Simulation summary

1. monoclinic InCs2Br3Cl2 in Cm: HSE06 hybrid DFT (remark: doubtful: this method may have relaxed the cell to another structure than the given one) Cs2InCl5–Cs2InBr5 mixing energy (I4mm endmembers as reference) 1.136 meV atom⁻¹
2. orthorhombic InCs2Br2Cl3 in Fmm2: PBE0 (remark: doubtful: it relaxed to a cell whose proportions differ from the given one's by over 8%) Cs2InCl5–Cs2InBr5 mixing energy (I4mm endmembers as reference) -0.191 meV atom⁻¹